{"formula": "W diffusion along the coincidence interface of Ru(0001) with two sheets of graphene", "case": "coincidence lattice of 13:16 surface meshes, azimuthal rotation 13.9°, graphene strained by -1% and -1%", "xc": "RPBE+D4", "remark": "the same calculation in r2SCAN missed its lab check; an idealized interface; its electronic state is unsure; its dispersion energy is unsure", "E_m of the W–vacancy complex on Ru sites, ∥ [2-1-10] [eV]": 2.76, "E_m of the W–vacancy complex on Ru sites, ∥ [01-10] [eV]": 2.76}